Simulation summary

Ta7Se12 (C2/m), two-dimensional structure, number of layers: 2 by HISS → D(E) averaged from about 0.2 eV below to about 0.2 eV above EF 0.305 states/eV per atom
Ru2CoNiGe4(010) (Cm), 5.6 Å thick film by PBEsol → D(E) averaged from about 0.2 eV below to about 0.2 eV above EF 0.671 states/eV per atom
Nb2W5 (R-3m) by HSE06 → D(E) averaged from about 0.2 eV below to about 0.2 eV above EF 0.337 states/eV per atom
CaPtGa2 (Cmcm) by HSE06 → D(E) averaged from about 0.2 eV below to about 0.2 eV above EF 0.342 states/eV per atom
TiMn2Al(110) (Fm-3m), 6.2 Å thick film by PBEsol (remark: doubtful) → D(E) averaged from about 0.2 eV below to about 0.2 eV above EF 1.133 states/eV per atom, spin polarisation in the vicinity of the Fermi level -28.84 %, largest atomic spin magnetic moment 2.537 Bohr magnetons
WMo, (100) film, about 8 Å thick, with Ta for the outermost Mo by PBEsol → D(E) averaged from about 0.2 eV below to about 0.2 eV above EF 0.882 states/eV per atom
Na2IrO4 (C2/m) by TASK → D(E) averaged from about 0.2 eV below to about 0.2 eV above EF 0.502 states/eV per atom, spin polarisation in the vicinity of the Fermi level 99.97 %, largest atomic spin magnetic moment 0.506 Bohr magnetons
MgYPt4Al2 (R-3m) by HSE06 → D(E) averaged from about 0.2 eV below to about 0.2 eV above EF 0.366 states/eV per atom